Calculated properties

NbSi5C6 (space group P3m1)
functional: PET-MAD-S 1.6 (machine-learned potential)
elastic stiffness c44: 101.9 GPa
VRH Poisson's ratio: 0.223
longitudinal sound velocity v_l (polycrystalline): 10.11 km s⁻¹
v_t (polycrystal): 6.038 km s⁻¹
elastic-constant Debye temperature T_D: 895.6 K

Ga2AlP2As (space group P-3m1)
functional: HSE03
cell volume per atom: 17.3 A^3/atom